orthorhombic BC2N [P222_1, orthorhombic], +2% [001] uniaxial strain
functional: LDA
volume: 5.8 Å³ per atom